Simulation summary

Mg5Zn (P4/mmm), neutral H interstitial, 54-atom cell by PBEsol -> density of states within about 0.4 eV of the Fermi energy 0.392 states/eV per atom
Sc2FeCo3 (R-3m) by r2SCAN+rVV10 -> density of states within about 0.4 eV of the Fermi energy 0.689 states/eV per atom, spin polarization near E<sub>F</sub> -43.59 %, highest spin magnetic moment among all atomic sites 2.597 Bohr magnetons
UWC<sub>2</sub> (No. 62), Re replacing W, with 12.5% rhenium by r²SCAN -> density of states within about 0.4 eV of the Fermi energy 0.978 states/eV per atom
HfCoAl<sub>2</sub> (No. 123), Ta replacing Hf, on 1 of 8 sublattice sites by HSE12s -> density of states within about 0.4 eV of the Fermi energy 0.349 states/eV per atom, spin polarization near E<sub>F</sub> -15.16 %, highest spin magnetic moment among all atomic sites 1.881 Bohr magnetons
La<sub>6</sub>SnSb (No. 123) by r²SCAN -> density of states within about 0.4 eV of the Fermi energy 1.159 states/eV per atom
TaNb<sub>4</sub>Ge<sub>3</sub> (No. 15), neutral Nb antisite on the Ta site, cell size N<sub>atoms</sub> = 32 by MS1 -> density of states within about 0.4 eV of the Fermi energy 0.533 states/eV per atom
Co3Cu2Al8 (Cmmm), Fe substituting for Co (8-fold site), 1 in 6 by HISS -> density of states within about 0.4 eV of the Fermi energy 0.236 states/eV per atom
Ca3CoIn3Sn2 (P-62m), neutral Sn-on-Ca antisite, 27-atom cell by HSE06 -> density of states within about 0.4 eV of the Fermi energy 0.216 states/eV per atom
AgGaSn2 (P4/mmm), Ge substituting for Sn, 25% Ge by TM -> density of states within about 0.4 eV of the Fermi energy 0.368 states/eV per atom
ZrTi<sub>2</sub>MoN<sub>2</sub> (No. 10), neutral H in an interstitial position, cell size N<sub>atoms</sub> = 24 by HSE06 -> density of states within about 0.4 eV of the Fermi energy 0.302 states/eV per atom
rock-salt ZrN (Fm-3m), Cr substituting for Zr, 12.5% Cr by LDA -> density of states within about 0.4 eV of the Fermi energy 0.408 states/eV per atom, spin polarization near E<sub>F</sub> -0.38 %, net spin magnetisation per cell 1.239 Bohr magnetons, highest spin magnetic moment among all atomic sites 1.514 Bohr magnetons
CsCl-type CoAl, vanadium replacing Co, on 1 of 16 sublattice sites by r2SCAN+rVV10 (remark: doubtful) -> density of states within about 0.4 eV of the Fermi energy 0.322 states/eV per atom, spin polarization near E<sub>F</sub> 38.48 %, net spin magnetisation per cell 5.581 Bohr magnetons, highest spin magnetic moment among all atomic sites 2.101 Bohr magnetons
Y<sub>6</sub>RhIn<sub>2</sub> (No. 189), neutral Y antisite on the In site, cell size N<sub>atoms</sub> = 27 by v2-sregTM -> density of states within about 0.4 eV of the Fermi energy 1.306 states/eV per atom
La<sub>2</sub>ZrRuAs<sub>2</sub>O<sub>2</sub> (No. 115) by TM -> density of states within about 0.4 eV of the Fermi energy 0.282 states/eV per atom
NbMnCoGa (No. 216) by r²SCAN (remark: doubtful: the average over energy may be far from the value at the Fermi level itself, and can even change the other way) -> density of states within about 0.4 eV of the Fermi energy 0.301 states/eV per atom
Mn<sub>2</sub>CoNi<sub>3</sub>Au<sub>2</sub>N (No. 42) by optB88-vdW -> density of states within about 0.4 eV of the Fermi energy 0.743 states/eV per atom, spin polarization near E<sub>F</sub> -16.04 %, highest spin magnetic moment among all atomic sites 3.104 Bohr magnetons